[r²SCAN+rVV10] Pnma Ca2Sn(101) on I4/m CsAgO(100): ideal work of separation = 1.00 J/m2, closest atomic contact across the interface = 2.09 angstrom, interfacial dipole shift = 2.37 eV
[r²SCAN+rVV10] corundum-type Mg4Nb2O9(0001)/trigonal Ag2BaS2(0001) junction: ideal work of separation = 1.02 J/m2, closest atomic contact across the interface = 2.40 angstrom, interfacial dipole shift = -0.82 eV
[r²SCAN+rVV10] CaTiO3(001) (orthorhombic perovskite type) with a TiAl(101) overlayer (remark: this method failed a lab check: a work of adhesion's change between two substrates): ideal work of separation = 1.91 J/m2, work of adhesion (limited to the metal's work of cohesion) = 1.91 J/m2, wetting angle θ = 94 deg
[DFT-r2SCAN] Ta3Au contact on α-Ga2O3(11-20): interfacial energy σ = -2.02 J/m2
[r²SCAN+rVV10 with HSE06 band edges] 1L-PtSe2/Ti(11-20) (remark: the sheet didn't stay whole; this method failed a lab check: a barrier's change between two contacts, against spectra): n-type barrier height = 1.957 eV, p-type barrier height = -0.216 eV
[r²SCAN+rVV10] trigonal ThCu2P2(0001)/trigonal Hf2N2S(0001) junction: ideal work of separation = 0.80 J/m2, closest atomic contact across the interface = 1.97 angstrom, interfacial dipole shift = 0.13 eV
[r²SCAN with HSE06 band edges] ZrRuSi contact on Si(110) (remark: this method failed its lab check): n-type barrier height = 0.31 eV, p-type barrier height = 0.81 eV
[DFT-r2SCAN] Mo3Ga contact on Ge(111): interfacial energy σ = 1.46 J/m2
[DFT-r2SCAN] CuAl2 contact on AlN(10-10): interfacial energy σ = 1.54 J/m2
[r²SCAN+rVV10] hexagonal YCu5(10-10)/cubic BaO(100) junction: closest atomic contact across the interface = 1.95 angstrom, interfacial dipole shift = 2.52 eV
[r²SCAN+rVV10] tetragonal Zr2Ni(101)/hexagonal YCu5(10-10) junction: ideal work of separation = 3.38 J/m2, closest atomic contact across the interface = 2.46 angstrom, work function difference (Zr2Ni minus YCu5) = -0.75 eV
[r²SCAN+rVV10] Cmcm TiSi2(010) on R-3c ScBO3(10-14) (remark: this method failed a lab check: work of separation): ideal work of separation = 1.15 J/m2